[BLYP] MgCd₂ZnS₄ (magnesium cadmium zinc sulfide) [P3m1], uniaxial [11̄00] strain of +1%: computed smallest valence-to-conduction band gap at the same k-point = 1.626 eV
[r²SCAN] WNbGe₂Si₂ [Amm2]: density of electronic states g(E) within roughly 0.4 eV on either side of the Fermi level = 0.268 states/eV per atom
[PBE] barium iron tantalate (Ba₂FeTaO₆) [P4/mmm], ↑↓↑↓ spin stacking of (001) planes: volume per atom = 13.9 A^3/atom
[CHGNet 0.3.0 (machine-learned potential)] InGa₂N₃ (indium gallium nitride) [I4̄m2], (001) biaxial strain, ε = +2%: lowest ω_opt(Γ) (< 0 if imaginary) = 94.34 cm-1
[r²SCAN] bismuth(III) sulfide (Bi₂S₃), two-dimensional structure, in-plane strain: +2%, biaxial: avg. NN distance rNN = 2.645 Å, thickness d from the bottommost to the topmost atom = 6.112 Å, minimum distance from Bi to its nearest neighbors = 2.582 Å, d_max from Bi to its first coordination shell = 3.008 Å
[SevenNet-l3i5 (machine-learned potential)] SrZrZn4Si4 [P4mm] (remark: doubtful: it relaxed to a cell whose proportions differ from the given one's by over 8%): lowest ω_opt(Γ) (< 0 if imaginary) = -69.42 cm-1
[PET-OMAD-S (machine-learned potential)] wurtzite indium phosphide: elastic tensor component C44 = 26.19 GPa, Poisson's ratio (Hill) = 0.297, Vickers hardness predicted by an empirical model = 4.516 GPa, longitudinal sound velocity vl (polycrystalline) = 4.661 km/s, polycrystalline transverse sound velocity = 2.506 km/s, Debye temperature from elastic wave velocities = 283.3 K; vs measured: InP (F-43m): Poisson's ratio = 0.36, microindentation hardness = 4.3 GPa (300 K), transverse speed of sound = 3.08 km/s, Debye temperature = 425 K (quoted as acoustic-phonon Debye temperature, approximate); InP (zincblende, F-43m): longitudinal speed of sound = 5.13 km/s (300 K)
[PET-OMAD-S+D3(BJ) (machine-learned potential)] demicheleite-(Br) (BiSBr) [Pnma], -1.5% biaxial strain in the (100) plane: strain energy = 2.588 meV atom⁻¹, average in-plane stress (σxx + σyy)/2 (tensile > 0) = -1.161 GPa
[PBE] CsBaI₃ (cesium barium iodide) [Pm3̄m] (remark: doubtful): directional harmonic mean hole mass ⟨1/mh*⟩⁻¹ = 1.681 m0
[RPBE] CsCl-type ruthenium monosilicide [Pm3̄m], uniaxial [001] strain of -3%: volume per atom = 12.6 A^3/atom
[r²SCAN] Li₂AgP (lithium silver phosphide) [P6₃/mmc], 3 GPa: volume per atom = 14.7 A^3/atom
[PBEsol] SrTaP₂Cl [Ima2], (001) biaxial strain, ε∥ = +3.6%, ε⊥ = 0 (remark: doubtful): density of electronic states g(E) within roughly 0.2 eV on either side of the Fermi level = 0.158 states/eV per atom